Simulation summary

At the GGA-PBEsol level, Ba₂NbO₆Ti (P4/mmm, no. 123) shows a bulk elastic modulus of 182 GPa.